First-principles data

CrCoRu₂ in No. 123 by r2SCAN -> Co quadrupolar coupling constant C_Q (absolute value) 24.5 MHz, highest Co NQR frequency 5.25 MHz, principal component of the electric field gradient at the ruthenium site 3.04 ×10²¹ V/m², EFG asymmetry parameter η at the Ru site 0.41, Ru quadrupolar coupling constant C_Q (absolute value) 33.8 MHz, highest Ru NQR frequency 9.83 MHz
LiPuO₃ in No. 62 by HSE06 -> calculated band-gap energy 2.00 eV